Simulation summary

Within RPBE on r²SCAN geometries, Y diffusion by exchange with a vacancy in cubic AlSc (Pm3̄m) (replacing scandium, with a scandium-site vacancy as its partner) (remark: not checked against measurements; the whole cell distorts, so it may depend on the cell's size; an upper bound; activation energies built on it missed their lab check) is found to have an activation energy for migration in three dimensions of 1.44 eV and an E_saddle,max (solute hops) − E_min (solute–vacancy pair) of 1.19 eV. CHCCCO adsorbed on Ir(100) was studied in rev-vdW-DF2, where its shortest interfacial C–Ir bond, adsorbate C to surface Ir equals 2.08 Å, its C-H bond length of the adsorbed species equals 1.10 Å, its maximum C-C bond length within the adsorbate equals 1.49 Å and its C-O bond length of the adsorbed species equals 1.21 Å. Within DD-RSH-CAM, the point defect B_S in zincblende ZnS (F4̄3m) (remark: this charge state isn't settled) is found to have a shortest B–Zn bond length, q = -2 of 2.02 Å and an off-centre displacement of the B atom at charge -2 of 0.07 Å. An O atom (in C11H10Co2O5; bonded to C, and to Mo of the surface; one of 2 alike) of the adsorbed product of the step CCTBA → CO* + C11H10Co2O5* (CCTBA dissociates at its Co-C bond) on pristine Mo(110) (surface coverage 0.89 nm⁻²) was studied in RPBE ΔSCF on r²SCAN+rVV10 geometries (remark: not checked against measurements; the product may have lower forms), where its ΔEB(O 1s) + Φ(adsorbate-free surface), relative to gaseous Co2(CO)6(HC≡CtBu), O bonded to C equals -3.96 eV. An O atom (in HO2; bonded to H and O; donating an H bond to N) of reacted O2 (turned into HO2 (with H from the slab, on Si)) on β-Si3N4(0001) with 6.0 Si-H and 6.0 NH per nm² (surface coverage 0.67 nm⁻²) was studied in HSE06 ΔSCF on r²SCAN+rVV10 geometries (remark: not checked against measurements; other products may be lower; less sure, as electrons probably drifted into a level that the hole pulls down), where its O 1s core-level shift with respect to O bound to 2 H atoms in gaseous H₂O equals -2.27 eV. Within optB88-vdW//rev-vdW-DF2, the loss of one H atom from adsorbed CH₃CH₂CH₂C to the Al/Ru-terminated RuAl(110) surface, leaving CH₃CH₂CHC* and H* (remark: not checked against measurements) is found to have a ΔE of reaction with adsorbates at infinite separation of 0.07 eV. Within HSE06 (relaxed in HSE06), interstitial H in amorphous In-W-Zn oxide (In:W:Zn = 3:1:2) (155-atom sample no. 5, Fermi level at the conduction band minimum, against ½H2) (remark: a learned potential made the glass; the activation energy is too high, to judge by measurements on In-Ga-Zn oxides) is found to have an E_f + Em (lowest formation energy, long-range migration barrier), q = +1 of 0.71 eV. An N atom (in C2H6N; bonded to 2 C, and to Si and Ni of the surface) of reacted Ta(NMe2)5 (split into C8H24N4Ta (on Ni and Si) and C2H6N (on Ni and Si)) on bare NiSi(010), in the setting Pnma, whose b is the shortest axis (coverage 0.44 per nm²) was studied in PBEsol ΔSCF on r²SCAN+rVV10 geometries (remark: not checked against measurements; the thin slab distorts; the surface is metastable, as it has a lower form; other products may be lower), where its core-level N 1s binding-energy shift (relative to N bonded to 2 C and Ta in gaseous Ta(NMe2)5, a mean over 5 such atoms, after adding the adsorbate-free surface's work function) equals 0.75 eV. Within PBEsol on HSE06 geometries, the S_O-Zr_Hf complex in monoclinic HfO₂ (charge +1, spin 1/2, on the O site with 3 Hf at a mean 2.08 Å, about C1 symmetry, nucleus: S with 2 O at 2.35 to 2.58 Å, 3 Hf at 2.43 to 2.78 Å and 1 Zr at 2.89 Å, part of the defect and with the most spin) (remark: this charge is never the stable one; the isotropic part lacks core polarization) is found to have an isotropic hyperfine parameter a for ³³S of 25.9 MHz and a ³³S anisotropic hf interaction constant b (A_parallel = a_iso + 2b) of 52.3 MHz. Within PBE0-D3(BJ)//ωB97X-D3(BJ), the gas-phase dissociation Cu(nacnac)(C2H4) → Cu(C2H4) + nacnac (nacnac: N,N'-dimethyl-2,4-pentanediiminato) (remark: not checked against measurements) is found to have a BDE(0 K) of 4.58 eV. Within r²SCAN+rVV10, a C atom (bonded to H, 2 C and Ru; one of 4 alike) of intact adsorbed Ru(EtCp)2 on pristine W(110) (surface coverage 0.88 nm⁻²) (remark: partly dissociated, with a bond stretched by over 18%) is found to have a r(C-H) of 1.08 Å, a minimum bond distance r_min(C–C) of 1.42 Å, a longest C-C bond distance of 1.43 Å, a r(C-Ru) of 2.29 Å and a vertical offset Δz from the highest non-H atom of the pre-adsorption surface of 4.3 Å. Within ωB97M-V//r²SCAN+rVV10, the reaction Y* + CH3OH(g) → Y(OCH3)* + H* (on O) at a top Y atom (originally bonded to 5 O) on pristine bixbyite Y₂O₃(111) surface (in-plane supercell area: 1.94 nm2) (remark: not checked against measurements; a state may be metastable) is found to have a reaction energy for uptake of the ligand of -2.39 eV. Within r²SCAN on HSE06 geometries, Au on Si's site next to Sb on Si's site in diamond cubic Si (Fd-3m) (charge -1, spin 1/2, about Cs symmetry, nucleus: Si with 4 Si at 2.36 to 2.37 Å, 3.8 Å from the atom with the most spin, mean of 2 alike) (remark: the isotropic part lacks core polarization) is found to have an isotropic HFCC of ²⁹Si of -23.9 MHz and a ²⁹Si anisotropic hyperfine parameter b (with A∥ = a + 2b) of -3.49 MHz. Within ωB97X-D3(BJ), gaseous SbMe2Ph (name: dimethyl(phenyl)antimony) is found to have a q_Hirshfeld(Sb) of 0.28 e, a Hirshfeld partial charge on each Me ligand of -0.09 e and a Hirshfeld population charge on the phenyl ligand of -0.11 e. Within HSE06, the Sc_Hf-V_O complex in ordered Hf₀.₅Zr₀.₅O₂ (Pc) (polar orthorhombic phase, Hf and Zr in alternate (001) planes, charge 0, spin 1/2, on the O site with 2 Hf and 1 Zr at a mean 2.11 Å, about C1 symmetry, nucleus: Zr with 6 O at 2.02 to 2.22 Å, with the most spin) (remark: the isotropic part is numerically unsure by about 3 MHz; the isotropic part lacks core polarization) is found to have an a_iso(⁹¹Zr) of -72.1 MHz. Within HSE06, the B_Ga-Sc_Ga complex in GaN (charge +1, spin 1/2, about Cs symmetry, nucleus: Ga with 4 N at 1.92 to 2.03 Å, 5.22 Å from the atom with the most spin, mean of 2 alike) is found to have an e²qQ/h for ⁶⁹Ga of 21.3 MHz, an asymmetry parameter of the electric-field-gradient (EFG) tensor of 0.23, a Voronoi spin population of the atom of 0.000 electrons, a p-projected spin magnetization within the atom's PAW sphere of 0.001 electrons and a d contribution to the site's PAW-sphere spin magnetisation of 0.001 electrons.